Computed values

Within PBEsol, Be on Ga's site in β-Ga2O3 (C2/m) (tetrahedral Ga site, charge +1) is found to have a smallest eigenvalue of the on-site force-constant matrix of Be of 7.1 eV/Å², an on-site IFC of Be (intermediate axis) of 19.5 eV/Å² and an on-site force constant of Be along the stiffest direction of 20.0 eV/Å².